| Formula | Space group | Case | Functional | Fermi-level renormalisation factor Z from single-shot GW on r²SCAN | G0W0 band narrowing at the Fermi level (r2SCAN starting point) [%] | Occupied band width W$_{occ}$ (G0W0 starting from r²SCAN) [eV] |
|---|---|---|---|---|---|---|
| MgHg$_2$ | I4/mmm, tetragonal | start: r²SCAN | G0W0 from r2SCAN | 0.76 | -1 | 9.66 |
| LiIn2S4 | Fd-3m | start: r²SCAN | G0W0 from r2SCAN | 0.57 | 0.00 | 5.49 |